With r2SCAN, we obtain for HgGeF6 (space group R-3) a shear modulus of 13 GPa and a Young's modulus of 34 GPa.
Calculations on monoclinic Hg2WO4 (space group No. 7) with an independent-particle absorption spectrum (r2SCAN, shifted to HSE06's gap) yield a theoretical height of the onset of absorption above the band gap of 0.55 eV, a birefringence at 589 nm of 0.541 and a refractive index at 589 nm of 2.50.
With HSE06, we obtain for monoclinic ordered PbSn0.5Ge0.5Te2 (space group No. 8) a theoretical band gap of 0.91 eV.
Calculations on trigonal WBSe2S (space group No. 156) with HSE06+D3 yield a formation energy of -0.55 eV/atom.
Calculations on tetragonal ZrNbN (space group No. 129) (spin-orbit: if heavy) with r2SCAN yield a logarithmic mean energy of the phonons that couple in r2SCAN, with any correction for spin-orbit coupling of 24.6 meV, a London penetration depth without defects in r2SCAN, with any correction for spin-orbit coupling of 50 nm, a coherence length without defects in r2SCAN, with any correction for spin-orbit coupling of 263 nm, a spread of the superconducting gap over the Fermi surface in r2SCAN, with any correction for spin-orbit coupling of 164 % and a product of λ and the phonons' mean square energy in r2SCAN, with any correction for spin-orbit coupling of 540 meV².
With r2SCAN, we obtain for cubic Sr2AlNbO6 (space group No. 225) a shear modulus of 117 GPa and a Young's modulus of 290 GPa.
Calculations on the (211) columbite-type NiNb2O6 surface with r2SCAN+U yield a surface energy of 1.08 J/m2.
With r2SCAN, we obtain for cubic CaLa3Te4 (space group No. 221) a magnetic moment of 0.00 μB/atom.
With r2SCANh, we obtain for Ba3Nb5O14N (space group Cm) a theoretical band gap of 1.63 eV.
Calculations on HfNb2Sn (space group P42/mmc) with r2SCAN yield a formation energy of -0.20 eV/atom.
Calculations on hexagonal LuBO3 (space group No. 176) with PBE0 (remark: without LO-TO splitting) yield a highest zone-center phonon of 1256 cm-1.
Calculations on the (112) surface of ZnSnAs2 (space group P-42c) with r2SCAN+rVV10 (remark: may be polar) yield a surface energy of 0.94 J/m2.